We ran r2SCAN+rVV10 on the reaction Si-Si + H2S → Si-SH + H-Si of one molecule with one Si-Si bond in amorphous hydrogenated silicon with 10 at.% hydrogen content (simulated as H₁₂Si₁₀₈) (at one 2.35 Å bond picked for a low transition state, with the attacked Si bonded to 4 Si, and the leaving Si to 4 Si at angles of 99°, 104° and 119° to the bond) (remark: this method missed its lab check on reaction energies; a learned potential made the glass; other bonds change too; some cells of the glass have a lower form) and found that its reaction energy (from the free gas and the empty glass, negative if favourable) is -0.25 eV.

When the Ti(CH₃)Cl* fragmentation step giving TiCl* + CH₃* on a Ti₅Si₃(0001) slab with an Si/Ti mixed termination is calculated with r2SCAN+rVV10//rev-vdW-DF2 (remark: this method puts whole depositions too far uphill; run without spin, with rev-vdW-DF2's change with spin added; the program warned about an electronic state), the reaction energy (each species adsorbed separately) is -0.57 eV.

We ran RPBE//r2SCAN+rVV10 on the etch step *Al + *OH + HF(g) → *Al-F + H2O(g) (HF turning OH into H2O) on amorphous Al2O3 with 7.2 OH per nm² (1.11 nm² cell) (remark: not checked against measurements; one patch of a glass that a learned potential made; the surface is metastable, as it has a lower form) and found that its reaction energy (from the separated reactants to the separated products, at the best site found) is -0.76 eV.

When the reaction Al-O + HF → Al-F + H-O of one molecule with one Al-O bond in non-crystalline MgAl₂O₄ (at one 1.76 Å bond picked for a low transition state, with the attacked Al bonded to 4 O, and the leaving O to 2 Al and 1 Mg at angles of 109° and 151° to the bond) is calculated with r2SCAN+rVV10 (remark: this method missed its lab check on reaction energies; a learned potential made the glass; other bonds change too; the search is unsure in glasses with a metal; the attacked bond doesn't fully break), the reaction energy (from the free gas and the empty glass, negative if favourable) is -0.81 eV.

We ran optB88-vdW//rev-vdW-DF2 on CF₂C(O)CC(CF₃)O(ads) → CF₃C(O)CC(CF)O(ads) + F(ads) on the Rh(100) surface (remark: not checked against measurements) and found that its reaction energy (each species adsorbed separately) is -0.77 eV.

When the etch step (*Ge)(*GeH)GeCl2 → the surface without it + GeCl2(g) (GeCl2 leaving; once the site has reacted with 1 HCl) on H-Ge(110) surface with each top Ge atom singly terminated (1.36 nm² cell) is calculated with r2SCAN+rVV10 (remark: not checked against measurements), the reaction energy (to the adsorbed products, before desorption) is 0.40 eV.

We ran RPBE//r2SCAN+rVV10 on the etch step (*Si)(*SiH)2SiH + F2(g) → (*Si)(*SiH)2SiF + HF(g) (F2 replacing H) on H-Si(110) surface with each top Si atom singly terminated (1.25 nm² cell) (remark: not checked against measurements; the molecule's second half may instead land elsewhere or escape) and found that its reaction energy (from the separated reactants to the adsorbed products, before desorption) is -6.22 eV and its desorption energy of the gaseous product is -0.02 eV.

When the reaction Ru(chd)(CO)3* → Ru(cyclo[CH2CHCHCHCHCH])(CO)3* + H* on Ru(10-15) (chd: 1,3-cyclohexadiene) is calculated with RPBE//rev-vdW-DF2 (remark: this method puts whole depositions too far uphill; an adsorbate's ring lies on the surface, and has nearly left its metal), the reaction energy (each species adsorbed separately) is -0.21 eV.

We ran r2SCAN+rVV10 on the reaction La-O + H2 → La-H + H-O of one molecule with one La-O bond in non-crystalline LaAlO₃ (at one 2.22 Å bond picked for a low product, with the attacked La bonded to 6 O, and the leaving O to 3 La at angles of 118° and 127° to the bond) (remark: this method missed its lab check on reaction energies; a learned potential made the glass; the search is unsure in glasses with a metal; the attacked bond doesn't fully break) and found that its reaction energy (from the free gas and the empty glass, negative if favourable) is -0.21 eV.

We ran optB88-vdW//rev-vdW-DF2 on the decomposition of surface-bound H₂O to surface-bound OH and H on Mo(110) with 12.5 coadsorbed CO per nm² (1.12 nm² cell) (remark: not checked against measurements) and found that its reaction energy (each species adsorbed separately) is -0.87 eV.

When the reaction Cu(hfac)(cod)* → Cu(cod)* + hfac* on Al/Cu-terminated θ-CuAl2(101) (cod: 1,5-cyclooctadiene, hfac: hexafluoroacetylacetonate) is calculated with RPBE//rev-vdW-DF2 (remark: this method puts whole depositions too far uphill; the surface itself rearranges), the reaction energy (each species adsorbed separately) is -0.13 eV.

When the reaction CNH* → NH* + C* on Al/Cu-terminated η2-CuAl(001) (axes b < c < a) is calculated with r2SCAN+rVV10//rev-vdW-DF2 (remark: not checked against measurements), the reaction energy (each species adsorbed separately) is -0.03 eV.

We ran RPBE//r2SCAN+rVV10 on the etch step (*Si)GeCl3 + Cl2(g) → *SiCl + GeCl4(g) (Cl2 breaking the last Ge-Si back bond; once the site has reacted with 2 Cl2) on Cl-covered Si₀.₅Ge₀.₅(100) surface (2×1, 1 Cl on each dimer atom) (at the Ge that starts bonded to Cl at 2.18, Cl at 2.18, Cl at 2.19, Cl at 2.77 and Si at 2.53 Å, whose 2.53 Å bond breaks, 1.22 nm² cell) (remark: not checked against measurements; includes the strain of a crowded layer; may include the relief of strain in an etched pit; one random arrangement of the alloy) and found that its reaction energy (from the separated reactants to the separated products) is -4.81 eV.

When the reaction AlCpCl* → AlCl* + (Cp)* on Al-terminated Ni2Al3(10-11) is calculated with rev-vdW-DF2 (remark: this method puts whole depositions too far uphill), the reaction energy (each species adsorbed separately) is -0.65 eV.

When the etch step *RuF4 + *F → RuF5(g) (the Ru is an adatom, and takes F from the terrace) on (110) surface of RuAl with 9.0 terrace F per nm² (1.00 nm² cell) is calculated with rev-vdW-DF2//r2SCAN+rVV10 (remark: not checked against measurements; its electronic state is in doubt; r2SCAN+rVV10's magnetism here may be an artefact; the initial surface has a lower form), the reaction energy (to the adsorbed product in its lowest form found) is 0.24 eV.

When *Al(C₂H₅)F₂ → *AlF₂ + *C₂H₅ on the Al-terminated (100) facet of NiAl is calculated with rev-vdW-DF2 (remark: this method puts whole depositions too far uphill), the reaction energy (each species adsorbed separately) is 0.07 eV.

When the reaction O-H* + WF6 → O-WF5* + HF (first ligand exchange) on hydroxylated cubic bixbyite In₂O₃(111) with 3.4 bridging OH groups per nm² (1.78 nm² cell) is calculated with RPBE//r2SCAN+rVV10 (remark: not checked against measurements), the reaction energy (from the separated reactants to the separated products, at the best site found) is -0.53 eV.

We ran rev-vdW-DF2 on the reaction Ir(C2H4)2(Cp)* → Ir(C2H4)(Cp)* + C2H4* on Ir(211) (remark: this method puts whole depositions too far uphill; an adsorbate's ring lies on the surface, and has nearly left its metal) and found that its reaction energy (each species adsorbed separately) is -0.57 eV.

When the reaction HCOOH* → COOH* + H* on Pt(111) is calculated with RPBE//rev-vdW-DF2 (remark: not checked against measurements), the reaction energy (each species adsorbed separately) is -0.26 eV.

When the reaction Hf(NH2)CpCl* → Hf(NH2)Cl* + (Cp)* on Hf/N-terminated HfN(100) is calculated with RPBE//rev-vdW-DF2 (remark: this method puts whole depositions too far uphill), the reaction energy (each species adsorbed separately) is 0.59 eV.

We ran optB88-vdW//rev-vdW-DF2 on the reaction AlH(Me-amd)* → Al(Me-amd)* + H* on Cu(111) (Me-amd: N,N'-dimethylacetamidinate) (remark: this method puts whole depositions too far uphill) and found that its reaction energy (each species adsorbed separately) is -0.04 eV.

When the reaction O-SiH2Cl* + H2O → O-SiH2(OH)* + HCl (co-reactant's ligand exchange; following O-H* + SiH2Cl2 → O-SiH2Cl* + HCl; the grafted Si is bonded to one O of the surface) on a-InGaZnO₄ surface, OH coverage 6.9 nm⁻² (1.16 nm² cell) is calculated with rev-vdW-DF2//r2SCAN+rVV10 (remark: not checked against measurements; one patch of a glass that a learned potential made; other bonds change too), the reaction energy (from the separated reactants to the separated products) is -0.01 eV, the reaction energy (from the separated reactants to the adsorbed products, before desorption) is -0.16 eV and the desorption energy of the gaseous product is 0.15 eV.

We ran rev-vdW-DF2 on bond scission in adsorbed NH₃ yielding NH₂* + H* on the Si/Ti-terminated (131) plane of the C54 polymorph of TiSi₂ (Miller indices for a < b < c) (remark: not checked against measurements) and found that its reaction energy (each species adsorbed separately) is 0.10 eV.

We ran r2SCAN+rVV10//rev-vdW-DF2 on CH₃O* → CH₃* + O* on the Mo/Si-terminated (110) surface of tetragonal MoSi₂ (remark: not checked against measurements) and found that its reaction energy (each species adsorbed separately) is -0.89 eV.

We ran HSE06-D3(BJ)//r2SCAN+rVV10 on the reaction O-H* + O-HfCl3* → (O)2HfCl2* + HCl (later ligand exchange; following O-H* + HfCl4 → O-HfCl3* + HCl; the grafted Hf is bonded to one O and one OH of the surface) on a-HfO₂ surface, OH coverage 6.7 nm⁻² (1.19 nm² cell) (remark: not checked against measurements; may be largely strain; one patch of a glass that a learned potential made) and found that its reaction energy (to the separated products) is 1.20 eV, its reaction energy (to the adsorbed products, before desorption) is 0.72 eV and its desorption energy of the gaseous product is 0.48 eV.

We ran r2SCAN+rVV10//rev-vdW-DF2 on the reaction Si2H6* → 2 SiH3* on Ni/Si-terminated NiSi(111) precovered with 1.3 iPr-amd per nm² (1.54 nm² cell, iPr-amd: N,N'-diisopropylacetamidinate) (remark: not checked against measurements; an adsorbed state may be short-lived) and found that its reaction energy (each species adsorbed separately) is -1.40 eV.

We ran PBE0-D3(BJ) on r2SCAN+rVV10 geometries on the reaction Si-O + H2 → Si-H + H-O of one molecule with one Si-O bond in amorphous Zn2SiO4 (lowest found in a search over such bonds) (remark: the same calculation in r2SCAN+rVV10 missed its lab check on reaction energies; a learned potential made the glass; the search is unsure in glasses with a metal; reducing the cations instead may be far more favourable) and found that its reaction energy (from the free gas and the empty glass, negative if favourable) is 0.16 eV.

When the reaction Na-O + HF → Na-F + H-O of one molecule with one Na-O bond in non-crystalline Na₂Si₂O₅ (at one 2.55 Å bond picked for a low transition state, with the attacked Na bonded to 5 O, and the leaving O to 1 Si and 3 Na at angles of 84°, 89° and 161° to the bond) is calculated with rev-vdW-DF2 on r2SCAN+rVV10 geometries (remark: the same calculation in r2SCAN+rVV10 missed its lab check on reaction energies; a learned potential made the glass; other bonds change too; the search is unsure in glasses with a metal; the molecule falls apart with no barrier; the attacked bond doesn't fully break), the reaction energy (from the free gas and the empty glass, negative if favourable) is -1.63 eV.

When the dissociation of adsorbed Al(CH₃)₃ into adsorbed Al(CH₃)₂ and CH₃ on the Al/Sc-terminated Al₃Sc(111) surface bearing 5.2 I atoms per nm² (1.16 nm² cell) is calculated with r2SCAN+rVV10//rev-vdW-DF2 (remark: this method puts whole depositions too far uphill; the layer rearranges into a higher form than its reference, and a lower one may exist), the reaction energy (each species adsorbed separately) is -0.28 eV.

When the etch step (*N)2(*NH)Hf(NH2) + HF(g) → (*N)2(*NH)HfF + NH3(g) (HF replacing NH2; Hf in place of the reacting Si atom; the site also has a dative bond to *NH) on β-Si3N4(0001) with 6.0 NH2 and 6.0 NH per nm² (1.50 nm² cell) is calculated with RPBE//r2SCAN+rVV10 (remark: not checked against measurements), the reaction energy (from the separated reactants to the separated products) is -1.49 eV, the reaction energy (from the separated reactants to the adsorbed products, before desorption) is -1.54 eV and the desorption energy of the gaseous product is 0.05 eV.

We ran r2SCAN+rVV10//rev-vdW-DF2 on the reaction Zr(CH3O)(MeCp)2(CH3)* + H* → Zr(MeCp)2(CH3)* + CH3OH* on Si-terminated ZrSi2(021) (axes c < a < b) (remark: this method puts whole depositions too far uphill) and found that its reaction energy (each species adsorbed separately) is 1.02 eV.

When the reaction S-S + H2O → S-OH + H-S of one molecule with one S-S bond in non-crystalline GeS₂ (mean over 3 typical bonds) is calculated with r2SCAN+rVV10 (remark: this method missed its lab check on reaction energies; a learned potential made the glass; many such bonds gave no path), the reaction energy (from the free gas and the empty glass, negative if favourable) is 0.66 eV.